DFT results

According to r2SCAN+U+rVV10, VTcBr6 (space group P31m) has a volume of 28.1 Å³/atom.
According to DFT (r2SCAN), UWB4 (space group Pbam) has a formation energy of -0.54 eV/atom.